| Formula | Symmetry | Theory | Real part of the dielectric function at 633 nm | Im(ε) at 633 nm |
|---|---|---|---|---|
| Sn₅AsTe₄ | I4, #79 | r²SCAN+rVV10 | -23 | 51 |